hexagonal YHg$_3$ (space group P6$_3$/mmc, No. 194) was studied in r²SCAN, where its density ρ equals 12.27 g/cc, its decomposition energy (negative if stable) equals -52 meV atom⁻¹, its E$_{coh}$ equals 1.80 eV/atom and its density of states at the Fermi energy equals 0.47 per eV per atom.
Within r²SCAN, rhombohedral LiTh$_2$Ru$_3$ (space group R-3m, No. 166) is found to have a density ρ of 11.65 g/cc, a decomposition energy (negative if stable) of 177 meV atom⁻¹, an E$_{coh}$ of 5.58 eV/atom and a density of states at the Fermi energy of 0.70 per eV per atom.
triclinic CaSnP$_2$Se$_6$ (space group P-1, No. 2) was studied in HSE, where its calculated E$_{gap}$ equals 2.2 eV.
orthorhombic SrMgSi (space group Pnma, No. 62) was studied in r²SCAN+rVV10, where its density ρ equals 3.08 g/cc, its decomposition energy (negative if stable) equals 9 meV atom⁻¹ and its E$_{coh}$ equals 3.34 eV/atom.
Experimentally, SrWO4 (I41/a) has a refractive index of 1.8807 (scheelite, single crystal, at 632.8 nm, along c, minimum deviation prism). Within r²SCAN, of the electrons alone, at long wavelengths, scheelite SrWO4 (space group I41/a) is found to have a refraction index of 1.828 and a n$_{max}$ − n$_{min}$ of 0.009.
Within r²SCAN, Sn12As2P7 (space group P3m1) is found to have a calculated E$_{gap}$ of 0.0 eV.
tetragonal YbCu$_2$Si$_2$ (space group I4/mmm, No. 139) was studied in r²SCAN+U, where its energy of the trivalent state relative to the divalent state equals -0.04 eV per ion and its volume reduction of the trivalent state relative to the divalent state equals 4.2 %.
cubic NbPtAg (space group F-43m, No. 216) was studied in r²SCAN, where its E$_{coh}$ equals 4.91 eV/atom.
tetragonal Rb$_2$HgF$_4$ (space group I4/mmm, No. 139) was studied in r²SCAN, where its optical permittivity ε$_{opt}$ equals 2.39.
Within r²SCAN, orthorhombic ThSiS (space group Imm2, No. 44) is found to have a cell volume per atom of 22 Å³ per atom.
Within HSE, rhombohedral Cs$_2$BiReO$_6$ (space group R3m, No. 160) is found to have a calculated E$_{gap}$ of 3.9 eV.
Within HSE, tetragonal AgPbOBr (space group P4/nmm, No. 129) is found to have a calculated E$_{gap}$ of 1.2 eV.
Within r²SCAN, tetragonal Ca$_2$PtH$_4$ (space group I4/mmm, No. 139) is found to have a cell volume per atom of 12 Å³ per atom.
Within r²SCAN, cubic KBaAlF$_6$ (space group F-43m, No. 216) is found to have a net spin moment of 0.0 μB per atom.
tetragonal CuGaAl (space group P4mm, No. 99) was studied in r²SCAN, where its density ρ equals 5.82 g/cc, its decomposition energy (negative if stable) equals 64 meV atom⁻¹, its E$_{coh}$ equals 3.55 eV/atom and its density of states at the Fermi energy equals 0.21 per eV per atom.
Within r²SCAN, KBF4 (space group I-42m) is found to have an optical permittivity ε$_{opt}$ of 1.73.
O3-type sodium ferrite was studied in r²SCAN, where its calculated min. direct gap equals 1.53 eV.
cubic cesium strontium fluoride (space group Pm-3m, No. 221) was studied in the Bethe-Salpeter equation (on r²SCAN's bands), where its total oscillator strength of the first bright excitonic transition equals 10.66 per nm³, its exciton singlet–triplet splitting equals 247.7 meV, its first bright exciton's oscillator strength in its most strongly absorbed polarisation equals 10.7 per nm³, its BSE binding energy of the lowest singlet exciton equals 1.348 eV and its first bright exciton energy above S$_1$ equals 0.000 meV.
rhombohedral ReSiN$_2$ (space group R-3m, No. 166) was studied in r²SCAN, where its net spin moment equals 0.0 μB per atom.
BaNi2Sb2 (space group I4/mmm) was studied in GGA-PBEsol, where its cell volume per atom equals 22 Å³ per atom.
Within HSE, monoclinic bismuth tantalate (space group P2/c, No. 13) is found to have a net spin moment of 0.0 μB per atom.
Within r²SCAN+rVV10, orthorhombic NaWO$_2$N (space group P2$_1$2$_1$2$_1$, No. 19) is found to have a net spin moment of 0.0 μB per atom.
orthorhombic Cs$_2$LiVS$_4$ (space group Fddd, No. 70) was studied in DD-r²SCANH with spin-orbit coupling, where its calculated E$_{gap}$ equals 3.6 eV.
chalcopyrite InAlAs2 (space group I-42d) was studied in r²SCAN+rVV10 (remark: without LO-TO splitting), where its top zone-centre optical mode equals 359 cm^-1.
Within HSE, rhombohedral CsK$_2$Cu$_3$P$_2$ (space group R-3m, No. 166) is found to have a calculated E$_{gap}$ of 2.0 eV.
orthorhombic InIO$_4$ (space group Cmcm, No. 63) was studied in r²SCAN+rVV10, where its shear modulus μ equals 49.8 GPa and its Young's modulus of elasticity equals 130 GPa.
Within GGA-PBEsol, ThAl2 (space group P6/mmm) is found to have a bulk resistivity at room temperature of 17 uOhm cm.
Within HSE, monoclinic RbAuBr$_3$ (space group C2/m, No. 12) is found to have a calculated E$_{gap}$ of 0.8 eV.
rhombohedral Ti$_3$Nb$_3$HgIn (space group R3, No. 146) was studied in r²SCAN, where its cell volume per atom equals 18 Å³ per atom.
Within PBEsol, Reuss's bound at 300 K, hexagonal Zr$_5$GaSn$_3$ (space group P6$_3$/mcm, No. 193) is found to have a PBEsol Reuss bulk modulus K$_R$ at room temperature of 114.7 GPa.
tetragonal CuTlInGa$_3$ (space group P4/nmm, No. 129) was studied in r²SCAN, where its density ρ equals 7.87 g/cc, its decomposition energy (negative if stable) equals 35 meV atom⁻¹, its E$_{coh}$ equals 2.83 eV/atom and its density of states at the Fermi energy equals 0.32 per eV per atom.
monoclinic RhSi$_3$As$_3$ (space group Cm, No. 8) was studied in r²SCAN+rVV10, where its formation energy equals -0.3 eV/atom.